Computed values

ScNiGe2 (Immm); DFT-r2SCAN; enthalpy of formation: -0.62 eV atom⁻¹
Rb2Ag2SnSe4 (Ibam); r²SCAN+rVV10; enthalpy of formation: -0.77 eV atom⁻¹
cubic BaFeO3 (Pm-3m); DFT-r2SCAN; enthalpy of formation: -2.20 eV atom⁻¹
TlIn3Se4 (P4/nbm); DFT-PBEsol; enthalpy of formation: -0.45 eV atom⁻¹
LiInS2 (Pm); DFT-r2SCAN; enthalpy of formation: -1.11 eV atom⁻¹
Li2MgGeO4 (Imma); DFT-r2SCAN; enthalpy of formation: -2.30 eV atom⁻¹
LaB6 (Pm-3m); DFT-r2SCAN; enthalpy of formation: -0.63 eV atom⁻¹ [experiment: formation enthalpy = -400.4 kJ/mol (298 K, solution calorimetry in Pt)]
AgGaSiTe4 (I-4); DFT-r2SCAN; enthalpy of formation: -0.24 eV atom⁻¹
HfRe2 (P63/mmc); DFT-r2SCAN; enthalpy of formation: -0.44 eV atom⁻¹
SrNiMnO4 (P21/m); DFT-r2SCAN; enthalpy of formation: -2.16 eV atom⁻¹
LiVSiO4 (Imma); r²SCAN+U; enthalpy of formation: -2.75 eV atom⁻¹
TlAgTe (P21/m); r²SCAN+rVV10; enthalpy of formation: -0.23 eV atom⁻¹ [experiment: TlAgTe (Pnma): formation enthalpy = -63.6 kJ/mol, or -0.22 eV/atom (298 K, EMF)]
PtAl2O4H (R-3m); DFT-PBE; enthalpy of formation: -2.10 eV atom⁻¹
BaBiAuO2 (Cmcm); r²SCAN+rVV10; enthalpy of formation: -1.53 eV atom⁻¹
orthorhombic WTe2; r²SCAN+rVV10; enthalpy of formation: -0.12 eV atom⁻¹ [experiment: formation enthalpy = -38 kJ/mol (single crystal, 298.15 K, fluorine combustion calorimetry)]
ScV2Si2 (I4/mmm); DFT-PBE; enthalpy of formation: -0.59 eV atom⁻¹
CoSiF6 (P312); r²SCAN+U; enthalpy of formation: -3.01 eV atom⁻¹
Sr3MnBi2O (P4/nmm); DFT-r2SCAN; enthalpy of formation: -1.40 eV atom⁻¹
CsCl-type TmIn; DFT-PBE; enthalpy of formation: -0.43 eV atom⁻¹
Ca5Pb3 (P63/mcm); DFT-r2SCAN; enthalpy of formation: -0.68 eV atom⁻¹
KTlS2 (I4/mcm); DFT-HSE06; enthalpy of formation: -0.69 eV atom⁻¹
PdPtS2 (P42/m); HSEsol; enthalpy of formation: -0.60 eV atom⁻¹
CsHg2AuI6 (P1); r²SCAN+rVV10; enthalpy of formation: -0.56 eV atom⁻¹
Ni6SnSb (Pmm2); DFT-r2SCAN; enthalpy of formation: -0.11 eV atom⁻¹
LiMgPt2 (I4/mmm); DFT-r2SCAN; enthalpy of formation: -0.74 eV atom⁻¹
V5OsBeSi (Pmm2); DFT-r2SCAN; enthalpy of formation: -0.40 eV atom⁻¹
natrochalcite-type NaNi2Mo2O10H3; r²SCAN+U; enthalpy of formation: -1.66 eV atom⁻¹
La3P2S (I4/mmm); DFT-r2SCAN; enthalpy of formation: -2.07 eV atom⁻¹
MgMnHF3 (Cc); r²SCAN+U; enthalpy of formation: -2.59 eV atom⁻¹
BaCuZn3P3 (Cmc21); DFT-PBE; enthalpy of formation: -0.50 eV atom⁻¹
LiGaGe2 (C2221); DFT-r2SCAN; enthalpy of formation: -0.19 eV atom⁻¹
Lu3O4Cl (Cmcm); DFT-r2SCAN; enthalpy of formation: -3.66 eV atom⁻¹